First-principles data

crystal & space group & theory & result \\
\hline
monoclinic PrRbSiTe$_{4}$ & P2$_{1}$/m & r2SCAN+rVV10 & density-of-states mass of conduction electrons 1.1 m₀; effective density of states in the conduction band at room temperature 2.9e+19 cm⁻³; energy separation between the two lowest conduction bands 0.28 eV; hole mass 0.60 m₀; hole DOS effective mass 1.0 m₀; 300 K effective density of valence-band states N$_{V}$ 2.6e+19 cm⁻³ \\
trigonal PbLiRbCl$_{6}$ & P312 & r2SCAN+rVV10 & energy separation between the two highest valence bands 0.00 eV \\